DFT results

| formula | case | theory | remark | Mo-O distance in the transition state (breaking bond) [Å] | magnitude of the transition state's imaginary frequency (rigid slab) [cm-1] | net Bader charge on the adsorbate in the transition state [e] | zero-point correction to the forward barrier [eV] |
|---|---|---|---|---|---|---|---|
| MoO<sub>2</sub>Br<sub>2</sub>(ads) → MoOBr<sub>2</sub>(ads) + O(ads) on tetragonal MoSi<sub>2</sub>(112) (Si termination, Si precoverage 16.9 nm⁻²) | slab cell with a surface area of 1.24 nm² | rev-vdW-DF2 | the layer has a lower arrangement that the search missed; the barrier may be too high, as the path starts above the reactants' lowest state; the surface itself rearranges; counts from the reactant's rearranged layer; the top may be too high, as its layer is in a higher form than the reactant's | 2.68 | 34 | -1.80 | -0.02 |
| the reaction MoO2F2* → MoOF2* + O* on Mo(110) precovered with 10.7 O per nm² | 1.12 nm² cell | rev-vdW-DF2 | the layer has a lower arrangement that the search missed; the barrier may be far too high, as the path may not begin at the reactant's lowest pose; the layer rearranges into a higher form than its reference, and a lower one may exist | 2.71 | 36 | -1.60 | -0.02 |